BaNaNdO₉Si₃ [P2₁2₁2₁, No. 19] was studied in r²SCAN, where its electron occupation of the 2p subshell per oxygen atom equals 5.1 and its centroid of the occupied O 2p PDOS (E_VBM = 0) equals -2.09 eV. Fe₆Si₅V [Immm, No. 71] was studied in r²SCAN, where its mean Bader atomic volume of vanadium equals 8.5 Å³, its mean Bader atomic volume of iron equals 10.9 Å³ and its mean Bader atomic volume of silicon equals 10.3 Å³. Al₆Au₅Y₃ [Pmmn, No. 59] was studied in r²SCAN, where its mean Bader atomic volume of yttrium equals 15.5 Å³, its mean Bader atomic volume of gold equals 32.5 Å³ and its mean Bader atomic volume of aluminum equals 9.5 Å³. SrCr10O15 [Cmce] was studied in r2SCAN+U, where its K/G equals 2.04, its longitudinal acoustic velocity equals 7.46 km s⁻¹, its transverse wave speed c_T equals 4.06 km s⁻¹, its mean acoustic wave velocity equals 4.53 km s⁻¹, its Θ_D equals 616 K and its κ_L,min equals 1.8 W/(m·K). Within r2SCAN+U, FeK₃O₁₂S₃ [R3̄, No. 148] is found to have a zz component of the K electric-field-gradient tensor in its principal axis system of 1.78 ×10²¹ V/m², an asymmetry parameter η of the K EFG tensor of 0.20, an absolute value of the nuclear quadrupole coupling constant of potassium of 2.59 MHz, a highest-frequency K NQR line of 1.31 MHz, a zz component of the S electric-field-gradient tensor in its principal axis system of -2.91 ×10²¹ V/m² and an asymmetry parameter η of the S EFG tensor of 0.94. Cu₄Er₄K₂S₉ [C2/m, No. 12] was studied in HSE (remark: 4f levels left out), where its calculated electronic band gap equals 1.9 eV. Within HSE, K5SiO4(OH) [C2/m] is found to have a calculated minimum direct energy gap of 4.84 eV and a calculated SOC-corrected band gap of 4.77 eV. AmBr₆Cu [C2/m, No. 12] was studied in r2SCAN+U+rVV10, where its zz component of the Cu electric-field-gradient tensor in its principal axis system equals -10.1 ×10²¹ V/m², its asymmetry parameter η of the Cu EFG tensor equals 0.06, its absolute value of the nuclear quadrupole coupling constant of copper equals 53.6 MHz and its highest-frequency Cu NQR line equals 26.8 MHz. As₂Pd₈Zn₃ [Cmmm, No. 65] was studied in r²SCAN, where its unscreened Drude ħω_p equals 3.71 eV, its lowest principal unscreened plasma frequency equals 3.29 eV, its plasmonic quality factor −ε_1/ε_2 at 633 nm equals 0.37, its solar absorptance of an opaque sample equals 38 %, its daylight transmittance of a 10 nm film equals 28 % and its hyperbolic spectral bandwidth Δ(ħω) equals 0.00 eV. Co₂Hf₃Ni [Cmmm, No. 65] was studied in r²SCAN, where its mean net atomic charge of Hf from Bader analysis equals 1.37 e, its mean net atomic charge of Co from Bader analysis equals -1.34 e and its mean net atomic charge of Ni from Bader analysis equals -1.42 e. Within r2SCAN+U, BiCu₃Ni₄O₁₂ [Im3̄, No. 204] (remark: metallic, and in good metals electrons carry most of the heat) is found to have a K/G of 2.21, a longitudinal acoustic velocity of 6.67 km s⁻¹, a transverse wave speed c_T of 3.54 km s⁻¹, a mean acoustic wave velocity of 3.96 km s⁻¹, a Θ_D of 557 K and a κ_L,min of 1.7 W/(m·K). EuKO₈S₂ [P1̄, No. 2] was studied in r²SCAN, where its electron occupation of the 3p subshell per sulfur atom equals 1.2, its centroid of the occupied S 3p PDOS (E_VBM = 0) equals -6.13 eV, its electron occupation of the 2p subshell per oxygen atom equals 4.8 and its centroid of the occupied O 2p PDOS (E_VBM = 0) equals -2.79 eV. Within r2SCAN+rVV10, Fr₂I₆LiLu [Fm3̄m, No. 225] is found to have a shortest Lu–I bond length of 2.95 Å, a shortest Li–I bond length of 2.96 Å and a shortest Fr–I bond length of 4.18 Å. BrMn₂O₃ [Pnma, No. 62] was studied in r2SCAN+U shifted to the HSE06 gap, where its calculated excess of the optical onset over the energy gap equals 0.25 eV, its threshold energy for direct absorption of 10 per micrometer equals 2.95 eV, its 589 nm absorption coefficient due to k-conserving transitions equals 2.8 per μm and its η_max of an ideal 0.5 μm thick solar cell (direct transitions only) equals 22.3 %. AuPtZnZr [F4̄3m, No. 216] was studied in r²SCAN, where its 400–700 nm absorption cross section per volume of a sphere in water in the small-particle limit equals 22 μm²/μm³ and its 700–1350 nm absorption cross section per volume of a sphere in water in the small-particle limit equals 5.4 μm²/μm³. Sr4Ti3MoO12 [C2/m] was studied in r2SCAN+U, where its net spin moment equals 0.0 Bohr magnetons per atom. Within r²SCAN, CoNi₅Zn₄ [P4/mmm, No. 123] is found to have a N_3d(E_F) of Co in states/(eV·Co atom) of 0.84, a N_3d(E_F) of Ni in states/(eV·Ni atom) of 0.46 and a N_3d(E_F) of Zn in states/(eV·Zn atom) of 0.010. CrIn₃Mg₂S₈ [R3̄m, No. 166] was studied in r²SCAN, where its separation of the two highest valence bands in the VBM spin channel equals 0.00 eV. Within r²SCAN, Fe5RhAl6 [Cmmm] is found to have an elastic modulus c11 of 280 GPa, an elastic modulus c12 of 79.4 GPa, an elastic modulus c13 of 107 GPa, an elastic modulus c22 of 283 GPa, an elastic modulus c23 of 108 GPa and an elastic modulus c33 of 192 GPa. GaLa₂Pd₆ [R3̄m, No. 166] was studied in r²SCAN, where its unscreened Drude ħω_p equals 3.85 eV, its lowest principal unscreened plasma frequency equals 3.28 eV, its first (lowest) plasmon energy equals 9.74 eV, its solar absorptance of an opaque sample equals 47 %, its daylight transmittance of a 10 nm film equals 23 % and its hyperbolic spectral bandwidth Δ(ħω) equals 0.00 eV. PdRu₄Sc₅ [P4/mmm, No. 123] was studied in r²SCAN (remark: metallic, and in good metals electrons carry most of the heat), where its carrier thermal conductivity at room temperature according to the Wiedemann–Franz law equals 95 W/(m·K), its K/G equals 2.48, its longitudinal acoustic velocity equals 5.49 km s⁻¹, its transverse wave speed c_T equals 2.81 km s⁻¹, its mean acoustic wave velocity equals 3.15 km s⁻¹, its Θ_D equals 368 K and its κ_L,min equals 0.95 W/(m·K). Within r²SCAN, Th2Zn17-type Pr2Fe17 [R-3m] is found to have an imaginary dielectric function ε_2 (interband only) at 0.5 eV of 89, an imaginary dielectric function ε_2 (interband only) at 0.75 eV of 58, an imaginary dielectric function ε_2 (interband only) at 1 eV of 36, an imaginary dielectric function ε_2 (interband only) at 1.25 eV of 28, an imaginary dielectric function ε_2 (interband only) at 1.5 eV of 24 and an imaginary dielectric function ε_2 (interband only) at 2 eV of 20. Within r²SCAN, Ba3(BO3)2 [Pnnm] is found to have an electron density-of-states effective mass of 0.64 mₑ, an effective density of states for electrons at room temperature of 1.3e+19 cm^-3, a splitting between the lowest and second-lowest conduction bands of 0.06 eV, an effective mass of holes of 2.7 mₑ, a hole DOS mass m_dh of 2.8 mₑ and a N_V (300 K) of 1.2e+20 cm^-3. C₂Hf₄N [C2/m, No. 12] was studied in r²SCAN, where its N_5d(E_F) of Hf in states/(eV·Hf atom) equals 0.43, its N_2p(E_F) of C in states/(eV·C atom) equals 0.086 and its N_2p(E_F) of N in states/(eV·N atom) equals 0.12.